## Mg2Ta2FeCoIr2 [P-4m2]
DFT (r2SCAN) results
states at the Fermi level: 0.40 per eV per atom

## Ba₂Cu₃ [R3̄m, #166]
DFT (r2SCAN) results
states at the Fermi level: 0.52 per eV per atom

## In₇Sr₂Zn [P4̄m2, #115]
DFT (r2SCAN) results
states at the Fermi level: 0.26 per eV per atom

## BiSbSn₄ [Pmmm, #47]
r2SCAN+rVV10 results
states at the Fermi level: 0.50 per eV per atom

## Ga₂Ir₂Si [P3̄m1, #164]
DFT (r2SCAN) results
states at the Fermi level: 0.38 per eV per atom

## TiMn2Co [F-43m]
DFT (r2SCAN) results
states at the Fermi level: 0.45 per eV per atom

## CaLa₅Te₆ [C2/m, #12]
r2SCAN+rVV10 results
states at the Fermi level: 0.54 per eV per atom

## Fe₇Ni₃ [C2/m, #12]
DFT (r2SCAN) results
states at the Fermi level: 0.68 per eV per atom

## Al₃Ni₃Sc₂Zr [Amm2, #38]
DFT (r2SCAN) results
states at the Fermi level: 0.62 per eV per atom

## HfNb₂Ti₂ [P2₁/m, #11]
DFT (r2SCAN) results
states at the Fermi level: 0.93 per eV per atom

## Ag₃AuCa₂Ga₄ [P4̄m2, #115]
DFT (r2SCAN) results
states at the Fermi level: 0.40 per eV per atom

## Bi₂NbZr₆ [P6̄2m, #189]
DFT (r2SCAN) results
states at the Fermi level: 0.77 per eV per atom